Q: What does LDA give for Mg3BN3 in P4/mmm (-1% biaxial strain in the (001) plane)?
A: The energy relative to the unstrained cell is 2.255 meV/atom and the mean in-plane stress, positive in tension is -3.206 GPa.

Task: estimate the r2SCAN result for Y3Fe2Au in P4/mmm (on the lattice of Y3Ru2Au).
Answer: density of states within about 0.2 eV of the Fermi level 1.222 states/eV per atom, spin polarisation near the Fermi level -55.39 % and largest spin moment on one atom 2.426 μB

Q: What does r2SCAN+D3(BJ) give for C4H8N3O4As in P1?
A: The calculated band gap is 3.73 eV.

Task: estimate the PBEsol result for LiC2Se2 in C2/m (remark: doubtful).
Answer: β of the conventional cell 99.44 °